formula & space group & functional & result \\
\hline
Cs$_3$InO$_3$ & P2$_1$/c, No. 14 & r2SCAN+rVV10 & C$_{44}$ 14.5 GPa; C$_{55}$ 18.3 GPa; C$_{66}$ 8.0 GPa; C$_{15}$ 3.8 GPa; C$_{25}$ 2.2 GPa; C$_{35}$ 3.3 GPa \\
SrGa12O19 & P63mc & r2SCAN meta-GGA & C$_{11}$ 349 GPa; C$_{12}$ 178 GPa; C$_{13}$ 106 GPa; C$_{33}$ 260 GPa; C$_{44}$ 72.7 GPa \\
MgPRu$_2$ & Cmcm, No. 63 & r2SCAN meta-GGA & C$_{44}$ 110 GPa; C$_{55}$ 102 GPa; C$_{66}$ 74.8 GPa \\
Fe$_2$S$_4$V & Cm, No. 8 & r2SCAN meta-GGA & C$_{44}$ 45.0 GPa; C$_{55}$ 45.4 GPa; C$_{66}$ 35.9 GPa; C$_{15}$ 2.4 GPa; C$_{25}$ 10.5 GPa; C$_{35}$ 8.9 GPa \\
C$_2$FSc$_4$ & R$\bar{3}$m, No. 166 & r2SCAN meta-GGA & C$_{11}$ 224 GPa; C$_{12}$ 67.1 GPa; C$_{13}$ 34.9 GPa; C$_{33}$ 160 GPa; C$_{44}$ 28.3 GPa; C$_{14}$ 0.7 GPa \\
Ba$_4$O$_{26}$Ti$_{11}$ & P1, No. 1 & r2SCAN meta-GGA & C$_{24}$ 7.8 GPa; C$_{25}$ -0.3 GPa; C$_{26}$ 0.1 GPa; C$_{34}$ 9.2 GPa; C$_{35}$ 0.4 GPa; C$_{36}$ 0.2 GPa \\
Cu$_2$Pd$_4$Zr$_3$ & C2/m, No. 12 & r2SCAN meta-GGA & C$_{46}$ -3.9 GPa \\
InIrO$_6$Sr$_2$ double perovskite & - & r2SCAN meta-GGA & C$_{11}$ 227 GPa; C$_{12}$ 127 GPa; C$_{13}$ 127 GPa; C$_{22}$ 223 GPa; C$_{23}$ 107 GPa; C$_{33}$ 254 GPa \\
AsCdSbSn & Cc, No. 9 & r2SCAN+rVV10 & C$_{46}$ -0.3 GPa \\
Ga$_2$RhY$_6$ & P$\bar{6}$2m, No. 189 & r2SCAN meta-GGA & C$_{11}$ 92.0 GPa; C$_{12}$ 53.2 GPa; C$_{13}$ 49.0 GPa; C$_{33}$ 95.4 GPa; C$_{44}$ 40.2 GPa \\
Bi$_3$PdSr & Pmn2$_1$, No. 31 & r2SCAN+rVV10 & C$_{44}$ 15.2 GPa; C$_{55}$ 6.1 GPa; C$_{66}$ 7.0 GPa \\
Ag$_4$CuLa$_5$ & P4/mmm, No. 123 & r2SCAN meta-GGA & C$_{11}$ 74.3 GPa; C$_{12}$ 43.7 GPa; C$_{13}$ 45.5 GPa; C$_{33}$ 72.7 GPa; C$_{44}$ 22.2 GPa; C$_{66}$ 21.6 GPa \\
C$_8$H$_6$Br$_2$Cu$_2$N$_4$ & P2$_1$/c, No. 14 & r2SCAN+rVV10 & C$_{44}$ 12.4 GPa; C$_{55}$ 9.1 GPa; C$_{66}$ 22.0 GPa; C$_{15}$ -3.5 GPa; C$_{25}$ -0.6 GPa; C$_{35}$ -6.0 GPa \\
AuNiSn$_2$ & P$\bar{3}$m1, No. 164 & r2SCAN meta-GGA & C$_{11}$ 152 GPa; C$_{12}$ 84.4 GPa; C$_{13}$ 87.8 GPa; C$_{33}$ 168 GPa; C$_{44}$ 54.6 GPa; C$_{14}$ 13.7 GPa \\
ZnZr$_8$ & I4/mmm, No. 139 & r2SCAN meta-GGA & C$_{11}$ 143 GPa; C$_{12}$ 59.3 GPa; C$_{13}$ 76.8 GPa; C$_{33}$ 109 GPa; C$_{44}$ 49.7 GPa; C$_{66}$ 15.9 GPa \\
Ca$_2$GeSi & P2$_1$/m, No. 11 & r2SCAN meta-GGA & C$_{11}$ 98.2 GPa; C$_{12}$ 28.3 GPa; C$_{13}$ 29.6 GPa; C$_{22}$ 117 GPa; C$_{23}$ 28.3 GPa; C$_{33}$ 102 GPa \\